Computed values

monoclinic Ag2SiSe3 (P2_1/c) by HSE06 + spin-orbit coupling => σ/τ in the direction of maximum conductivity at zero doping and T = 900 K 0.00028 ×10¹⁸ per Ω m s, undoped σ/τ along the second-best conducting axis at 900 K 0.00023 ×10¹⁸ per Ω m s, undoped σ/τ along the least conducting axis at 900 K 0.00022 ×10¹⁸ per Ω m s
rhombohedral AgSn2TeS3 (R-3m) by HSE06 + spin-orbit coupling => intrinsic σ/τ at room temperature 0.00021 ×10¹⁸ per Ω m s, intrinsic σ/τ at 600 K 0.078 ×10¹⁸ per Ω m s, intrinsic σ/τ at 900 K 0.70 ×10¹⁸ per Ω m s
HfAl4C4 (P-3m1) by r²SCAN + spin-orbit coupling (remark: The undoped crystal's own electrons and holes change the coefficient by 10 μV/K or more up to 10²¹ per cm³ at 300 K, up to 10²¹ at 600 K and up to 10²¹ at 900 K, and the second set's often at heavier doping and lower temperature too. Those values, of which some even have their sign reversed, hang on the overlap, and on giving electrons and holes the same relaxation time. r2SCAN can close a real gap. HSE06 gives these bands no gap) => intrinsic σ/τ at room temperature 64 ×10¹⁸ per Ω m s, intrinsic σ/τ at 600 K 66 ×10¹⁸ per Ω m s, intrinsic σ/τ at 900 K 69 ×10¹⁸ per Ω m s
rock-salt samarium monobismuthide by DFT-HSE06 => intrinsic σ/τ at room temperature 120 ×10¹⁸ per Ω m s, intrinsic σ/τ at 600 K 120 ×10¹⁸ per Ω m s, intrinsic σ/τ at 900 K 120 ×10¹⁸ per Ω m s